According to TASK on r2SCAN geometries, GaAs (F-43m) with Mg on 6.25% of the Ga sites (1.4×10²¹ cm⁻³) (periodic array of neutral dopants, at the undoped r2SCAN lattice, no spin-orbit coupling) (remark: not checked against measurements) has a depth of the Fermi level below the VBM of 0.324 eV and a Fermi level position below the conduction band minimum of 1.965 eV.
According to TASK on r2SCAN geometries, SiGe (F-43m) with Al replacing 3.7% of the Si atoms (8.7×10²⁰ cm⁻³) (non-SOC calculation, ordered alloy host at its undoped r2SCAN lattice constants, periodic neutral impurity array) (remark: not checked against measurements) has a depth of the Fermi level below the VBM of 0.351 eV and a Fermi level position below the conduction band minimum of 1.388 eV.